rutile SnO2 [P42/mnm], Ga on Sn's site next to Sb on Sn's site, charge +1, spin 1/2, about Cs symmetry, nucleus: Sb with 6 O at 1.97 to 2.01 Å, part of the defect, 4.88 Å from the atom with the most spin | HSE06 (remark: the isotropic part lacks core polarization) | A(¹²¹Sb) principal value (smallest in magnitude): -0.38 MHz | intermediate-magnitude principal value of the ¹²¹Sb hyperfine tensor: -0.78 MHz | largest-magnitude principal component of A(¹²¹Sb): -0.97 MHz